First-principles data

Calculations on WF(NH2) → W(NH2) + F (gas phase) with ωB97M-V//ωB97X-D3(BJ) (remark: not checked against measurements; a ground state's spin is unsure) yield a bond dissociation energy at 0 K of 6.13 eV.

Calculations on the reaction AlCl3* → AlCl2* + Cl* on Al-terminated RuAl(100) with harmonic transition-state theory on r2SCAN+rVV10//rev-vdW-DF2 (remark: the same calculation in rev-vdW-DF2 missed its lab check on barriers; no saddle was found on the path) yield a log10 of the forward rate constant in s⁻¹ (200 °C) of 6.6, a log10 of the forward rate constant in s⁻¹ (300 °C) of 8.0, a log10 of the forward rate constant in s⁻¹ (400 °C) of 8.9, a log10 of the backward rate constant in s⁻¹ (300 °C, per site at unit coverages) of 12.5 and a log10 of the reaction probability per collision from the gas (300 °C) of 0.0.

With r2SCAN, we obtain for an O atom (bonded to 3 In and 1 Zn; 3.37 Å from the defect) at an O vacancy (charge +2; the missing O was bonded to 2 In, 1 Ga and 1 Zn; nearest metals Ga at 2.0 Å, In at 2.1 Å, In at 2.5 Å, Zn at 2.6 Å and Zn at 3.2 Å) in a-InGaZnO (In:Ga:Zn = 4:2:3) (remark: such values missed their lab check; a learned potential made the glass) a quadrupole coupling C_Q of ¹⁷O of 2.24 MHz and a field-gradient asymmetry η of 0.75.

With B2GP-PLYP-D3(BJ)//ωB97X-D3(BJ), we obtain for the gas-phase dissociative electron attachment e⁻ + PBr2 → PBr⁻ + Br (remark: not checked against measurements) a thermochemical threshold energy at 0 K of 1.43 eV.

With r2SCAN+rVV10, we obtain for β-Si3N4(0001) with 6.0 OH and 6.0 NH per nm² (remark: the surface is metastable, as it has a lower form; a thin slab's edges, which may be those of its other face) a valence band maximum relative to the vacuum level of -6.61 eV.

With transition-state theory on r2SCAN+rVV10, we obtain for the reaction Ru(tmm)(CO)3 → Ru(tmm)(CO)2* + CO (Ru(tmm)(CO)3 = tricarbonyl(trimethylenemethane)ruthenium) at a full inhibitor layer of (dimethylamino)trimethylsilane (bound by SiMe3(NMe2) + H* → SiC3H9* + C2H7N; 2.5 per nm²), less one molecule per cell, on a-Si2N2O (NH2: 1.7 nm⁻², OH: 3.4 nm⁻², NH: 3.4 nm⁻²) (surface cell area 1.18 nm², p = 10 Pa) (remark: not checked against measurements; its edge-sharing tetrahedra may be unusually reactive; one patch of a glass that a learned potential made; the slab has a lower form; with estimated vibrations) a log10 of the rate constant of desorption of the gaseous product in s⁻¹ (250 °C) of 10.9 and a log10 of the reaction probability per collision (250 °C) of -17.0.

With HSE06, we obtain for interstitial N in InGaZnO4 (P2/m) (with its cations ordered, in its lowest form at each charge) (remark: the supercell may bias an open shell's anisotropy; not checked against measurements) a lowest principal value of the elastic dipole (positive if it expands the crystal) (charge 0) of 8.2 eV, a middle principal value of the elastic dipole (positive if it expands the crystal) (charge 0) of 8.7 eV and a highest principal value of the elastic dipole (positive if it expands the crystal) (charge 0) of 20.1 eV.

Calculations on an added Na atom in a-MgAl2O4 (in the +1 charge state, mean over the most stable site of each cell) with r2SCAN (remark: this method missed its lab check; a learned potential made the glass) yield a distance from Na to its nearest atom of 2.25 Å.

Calculations on gaseous Al(N(CH3)2)Cl2 (10 Pa in 100 Pa N2) with unimolecular rate theory on r2SCAN-D4//PBE0-D3(BJ) (remark: the same calculation in ωB97M-V missed its lab check on main-group rates) yield a log10 of the total one-step unimolecular decomposition rate in s⁻¹ (100 °C) of -7.8, a log10 of the total one-step unimolecular decomposition rate in s⁻¹ (200 °C) of -3.3, a log10 of the total one-step unimolecular decomposition rate in s⁻¹ (300 °C) of -0.3, a log10 of the total one-step unimolecular decomposition rate in s⁻¹ (400 °C) of 1.7 and a temperature at which the total one-step unimolecular decomposition rate reaches 0.01 s⁻¹ of 240 °C.

With ωB97M-V/SMD//B3LYP-D4, we obtain for the second TS along the Si-N cleavage path for the reaction of NH3 with the silicon nitride model cluster Si(OH)3-N(SiH3)2 (solvent: water) (3 further explicit waters, etchant at 1 mol/L, associative path; at this point: Si-N breaks) a Si-N Wiberg bond order (bond to the leaving group) of 0.24, an intrinsic atomic orbital charge on the central Si of 1.82 e and an intrinsic atomic orbital charge on the leaving N of -1.12 e.

Calculations on a-In-Ga-Zn-O (In:Ga:Zn = 2:1:2) containing an F_i defect (fluoride site in the -1 state, F–cation distances 1.97 Å (Zn) and 2.32 Å (In), EF at the CB edge, ref. ½F2) with HSE06 (relaxed in HSE06) (remark: a learned potential made the glass; not checked against measurements; one site in one model) yield a formation energy (charge -1) of -2.95 eV.

Calculations on the cyclo[C(CF3)CHC(CF3)OSiO] surface species on iridium (211) with RPBE//rev-vdW-DF2 (remark: the same calculation in rev-vdW-DF2 missed its lab check) yield a formation energy (against HF(g), CH4(g), H2O(g), SiH4(g) and H2(g)) of 8.60 eV.